Simulation summary

crystal	case	method	remark	equilibrium charge state with E_F = E_VBM of GaAs [e]	stable charge q at the GaAs conduction-band edge Fermi level position [e]
a regular As-As bond with added O near the interface of Al2O3 on As-terminated GaAs(001)	1.0 Å into the GaAs from interface 1, the upper As-terminated (001) face of GaAs against Al2O3	r²SCAN	one site in one model; shallow levels aren't counted; the passivant doesn't stay bonded at the defect; the defect moves or rebonds away from this site; includes a wider rearrangement of the stack	0.00	-2
arsenic vacancy (V_As) in the vicinity of the HfO2/GaAs(110) interface	d = 0.9 Å from interface 1 on the GaAs side, upper GaAs (110) face contacting HfO2, 3×Ga + 1×Hf coordination	TASK	one site in one model; shallow levels aren't counted; includes a wider rearrangement of the stack; the defect moves or rebonds away from this site	1	-3